Computed values

trigonal MnHgPbCl₆ (P3̄1c, No. 163) by r2SCAN+U+rVV10 => field gradient's asymmetry (Mn) 0.01, quadrupole coupling size (Mn) 0.197 MHz, highest NQR line (Mn) 0.059 MHz
ScMnFeSi2 (I-4m2) by r2SCAN + spin-orbit coupling => magnetic anisotropy constant 0.96 MJ/m³, magnetic anisotropy energy 0.22 meV per magnetic atom, magnetic anisotropy field 3.6 T, magnetic hardness parameter 1.61, bound on the energy product 92 kJ/m³
Sc2Pd2Au (C2/c), 197Au Mössbauer spectrum by r2SCAN => quadrupole splitting (Au) 1.61 mm/s, field gradient Vzz (Au) 14.7 ×10²¹ V/m², field gradient's asymmetry (Au) 0.44
gamma-BiBO (P2₁/c, No. 14), Sn(Bi) center, in the growth limit that most favours this defect by r2SCAN with HSE06 band edges => formation energy with Fermi level at valence band top (charge +1) -0.25 eV